Simulation summary

With r²SCAN ΔSCF, we obtain for an O atom (neighbours Ga at 1.95 Å (which has 5 O), In at 2.05 Å (5 O), In at 2.15 Å (6 O), In at 2.35 Å (4 O); 2.9 Å from the defect) at an O vacancy (charge 0; the missing O was bonded to 3 In and 1 Zn; nearest metals Zn at 1.6 Å, In at 1.9 Å, In at 2.5 Å, In at 2.9 Å and In at 3.1 Å) in amorphous indium gallium zinc oxide with an atomic ratio of In:Ga:Zn = 3:1:2 (remark: not checked against measurements; a learned potential made the glass; it may ionize in a larger cell) an O 1s core-level shift (CLS) from the mean O binding energy in the pristine film of 0.02 eV.
With HSE06 ΔSCF, we obtain for a Si atom (bonded to 1 F at 1.58 Å, 1 O at 1.61 Å and 2 N at 1.72 to 1.76 Å; bonded to the added F; 1.8 Å into the amorphous Si4O5N2 from the interface) at a Si dangling bond (backed by two N and one O) with added F (charge 0; 2.4 Å into the amorphous Si4O5N2 from the interface) in a stack of Si₄O₅N₂ layer on the (001) surface of silicon (remark: atoms' shifts narrowly missed their lab check; one small model of the interface; the frozen core made Si's shifts 12% too large in test molecules) a Si 2p CLS vs. the same atom with the defect absent of 0.88 eV.
Calculations on the F⁻ + WFCl₂⁺ ion-pair channel of gas-phase WF₂Cl₂ under electron impact with CCSD(T)//ωB97X-D3(BJ) (remark: not checked against measurements; a ground state's spin is unsure) yield a 0 K thermochemical limit for the reaction of 9.92 eV.
With HSE06 on r²SCAN geometries, we obtain for an O atom (neighbours Ga at 1.86 Å (which has 4 O), Zn at 1.99 Å (4 O), In at 2.14 Å (6 O); 2.71 Å from the defect) at an O vacancy (charge 0; the missing O was bonded to 3 In and 1 Zn; nearest metals In at 1.5 Å, In at 2.0 Å, In at 2.4 Å, Zn at 2.5 Å and Zn at 3.1 Å) in InGaZnO₄ (amorphous) (remark: such values missed their lab check; a learned potential made the glass) a C_Q(¹⁷O) of 3.80 MHz and an EFG asymmetry parameter η of 0.59.
Calculations on the gas-phase dissociative ionization e⁻ + Hdmpd → dmpd + H⁺ + 2 e⁻ (parent molecule: 2,4-dimethyl-1,3-pentadiene, dmpd: 2,4-dimethylpentadienyl radical) with CCSD(T)//ωB97X-D3(BJ) yield a 0 K thermochemical limit for the reaction of 17.19 eV.
Calculations on a wurtzite-type Al₀.₆₇Sc₀.₃₃N(0001) capacitor with Ti-terminated TiN(111) electrodes at zero bias (monodomain ordered-alloy ferroelectric (zigzag minority-cation chains) 6 cation layers thick, B1 TiN constrained to its in-plane lattice, abrupt interfaces) with PBEsol with a finer k-mesh on r²SCAN+rVV10 geometries (remark: the same calculation in r2SCAN+rVV10 missed its lab check; the electrode is strained by up to 5.6%; the film is so thin that its interfaces distort its middle; a band edge may be pinned at the Fermi level; includes any change in the interface's bonding) yield an n-type SBH difference between polarization states (away from minus toward the electrode) of -1.28 eV.
With LC-ωPBE-D3(BJ)/SMD//B3LYP-D4, we obtain for the aqueous cleavage of the Si-O bond of Si(OSiH3)2(OH)-OSiH3 (a cluster model of SiO2) by H3PO4 with H3O⁺ (3 further explicit waters, etchant at 1 mol/L, its parts already together, an alternative to the lowest path found, associative path) (remark: this method missed its lab check) a largest free energy barrier at 25 °C measured from the reactants or any preceding minimum of 64.0 kJ/mol.
Calculations on the Li + Be system (two neutral atoms in free space) (lowest-energy state found, classical scattering from the repulsive branch, as a function of c.m. collision energy) with scalar-relativistic LDA (remark: not checked against measurements) yield a transport cross-section σtr at E = 100 eV of 0.680 Å², a transport cross-section σtr at E = 300 eV of 0.266 Å² and a transport cross-section σtr at E = 1000 eV of 0.0687 Å².
Calculations on an isolated pair of neutral Li and Ar atoms (lowest electronic state found, head-on collision, by centre-of-mass energy) with scalar-relativistic MP2 (remark: not checked against measurements) yield an internuclear separation at closest approach for E = 1000 eV of 0.2378 angstrom and an internuclear separation at closest approach for E = 3000 eV of 0.1243 angstrom.
With ωB97M(2)//PBE0-D3(BJ), we obtain for the gas-phase reaction TaO(OiPr)3 → TaO(OH)(OiPr)2 + propene (remark: not checked against measurements) a heat of reaction at 298 K (ΔH, negative if exothermic) of 76.4 kJ/mol.
Calculations on the reaction [C2H3O2]* + Hf(MeCp)2Me(OMe) → Me* + [C2H3O2]Hf(MeCp)2(OMe) (Hf(MeCp)2Me(OMe) = methoxo(methyl)bis(methylcyclopentadienyl)hafnium) at a full inhibitor layer of acetic acid (bound by AcOH + NH2* → C2H3O2* + NH3; 4.3 per nm²) on non-crystalline Si₃N₄ with 4.3 surface NH₂ and 4.3 surface NH per square nanometer (1.16 nm² supercell, gas pressure 10 Pa) with transition-state theory on HSE06-D3(BJ)//r²SCAN+rVV10 (remark: not checked against measurements; an unconfirmed saddle; its edge-sharing tetrahedra may be unusually reactive; one patch of a glass that a learned potential made; the slab has a lower form; with estimated vibrations) yield a log10[k(250 °C)/s⁻¹] for the adsorbed precursor state reacting of -17.4.
Calculations on the reaction Al-O + H2O → Al-OH + H-O of one molecule with one Al-O bond in amorphous phase of Al₂O₃ (attack on Al bonded to 4 O, cleaving one typical 1.79 Å bond to O that links 3 Al, at 125° and 134° to that bond) with rev-vdW-DF2 on r²SCAN+rVV10 geometries (remark: not checked against measurements; a learned potential made the glass; other bonds change too; the search is unsure in glasses with a metal) yield an initial-state energy (molecule next to the bond) referenced to the free gas and the bare glass of 0.47 eV.
With r²SCAN+rVV10, we obtain for polar orthorhombic (Pca21) Hf0.5Zr0.5O2 with Gd on 6.25% of the cation sites and compensating vacancies on 1.56% of the O sites ((001) film at 0% biaxial strain, one quasi-random Hf15Zr15Gd2O63 cell) a mean Z* of Gd of 4.03 e, a mean Z* of Hf of 5.22 e, a mean Z* of Zr of 5.29 e and a mean Z* of O of -2.63 e.
Calculations on CH₃CCN(CH₃)CH₃ adsorbed on the Al/Ni-terminated NiAl(110) surface with rev-vdW-DF2 (remark: this method missed its lab check on binding energies) yield a harmonic ΔG_ads at 200 °C, 10 Pa of -0.71 eV, a harmonic ΔG_ads at 300 °C, 10 Pa of -0.39 eV and a harmonic ΔG_ads at 400 °C, 10 Pa of -0.07 eV.
Calculations on MoF6 adsorbed on a full inhibitor layer of aniline (bound by aniline → C6H6N* + ½ H2; 4.5 per nm²) on pristine TiN(100) (1.78 nm² surface unit cell) with rev-vdW-DF2//r²SCAN+rVV10 (remark: not checked against measurements; it binds more strongly between the inhibitors; the adsorbed precursor is ionized, so this holds only at about one per cell) yield a molecular adsorption energy, E(surface + molecule) − E(surface) − E(molecule) of -0.90 eV.
With B3LYP-D4/C-PCM, we obtain for the third transition state in the aqueous cleavage of the Al-Sb bond of Al(OH)2(H2O)-SbH2 (a cluster model of AlSb) by HBr (3 further explicit waters, etchant at 1 mol/L, its parts already together, a path on which the metal first binds the new group; at this point: H transfer) an Al-Sb bond distance (bond to the leaving group) of 4.386 angstrom and an absolute value of the imaginary frequency of 1225 cm^-1.
Calculations on the loss of one H atom from adsorbed AlH(CH₃)₂ to the Al/Rh-terminated RhAl(110) surface, leaving Al(CH₃)₂* and H* with optB88-vdW//rev-vdW-DF2 (remark: this method puts whole depositions too far uphill; a bond is so stretched that an adsorbate may be little more than its pieces) yield a ΔrE for separately adsorbed species of 0.12 eV.
With r2SCAN meta-GGA, we obtain for As on Si's site next to B on Si's site in α-quartz SiO2 (P3221) (in its lowest form at each charge) (remark: not checked against measurements) a lowest principal value of the force dipole tensor at defect charge q = 0 (positive when it dilates the crystal) of -5.0 eV, a second-largest principal component of the elastic dipole tensor for charge state 0 (positive if the defect expands the lattice) of -3.3 eV and a largest eigenvalue of the defect force-dipole tensor at charge 0 (positive when the defect expands the lattice) of 0.5 eV.
Calculations on gaseous Zn(OtBu) (name: (tert-butoxo)zinc) with ωB97M-V//ωB97X-D3(BJ) (remark: the ion is at best metastable) yield an E(cation//cation) − E(cation//neutral) of -0.16 eV.
With r²SCAN+rVV10, we obtain for the reaction 1/2 Br2(g) → Br(surface) on Br-adsorbed Al(111) (θ = 1.2 Br/nm², initially adsorbate-free surface) (surface unit cell of 0.83 nm²) (remark: this method missed its lab check) a ΔEr averaged over coverage from 0 to this value of -1.90 eV.
Calculations on Mo-site Na in free-standing 2H-MoS₂ single layer with r²SCAN+rVV10 (remark: not checked against measurements) yield a formation energy for q = 0, chemical potentials from bcc Na and bcc Mo of 5.56 eV.
With HSE06 hybrid DFT, we obtain for interstitial Sn diffusion in monoclinic HfO₂ (path: the lowest for long-range travel along one line, charge 0) (remark: not checked against measurements) a migration barrier of 2.08 eV, a migration volume ΔVm = ∂Em/∂P of 8.2 Å3, a dE_m/dε for in-plane biaxial strain, (001) plane (ε > 0 in tension) of -155 meV/% and a dE_m/dε (uniaxial stress ∥ [100], tensile ε > 0) of -46 meV/%.
Calculations on the reaction Si-O + H2O → Si-OH + H-O of one molecule with one Si-O bond in fluorosilicate glass (SiOF) with 7% F (modelled as Si36F8O68) (lowest found in a search over such bonds) with PBE0-D3(BJ) on r²SCAN+rVV10 geometries (remark: the same calculation in r2SCAN+rVV10 missed its lab check on reaction energies; the glass is a bond-switching model) yield an energy of the product minus that of the free molecule plus the empty glass of -0.37 eV.
With harmonic transition-state theory on rev-vdW-DF2, we obtain for dissociation of adsorbed CH₃CNHCH₂ into adsorbed CH₃CNCH₂ and an adsorbed H atom on Ni-terminated δ-Ni₂Si(100) (axes b < a < c) (remark: this method missed its lab check on barriers) a log10 of the forward rate coefficient in s⁻¹ at 200 °C of 0.9, a log10 of the forward rate coefficient in s⁻¹ at 300 °C of 3.0, a log10 of the forward rate coefficient in s⁻¹ at 400 °C of 4.5 and a log10 of the reverse rate constant in s⁻¹ at 300 °C, per site at unit coverages of 3.4.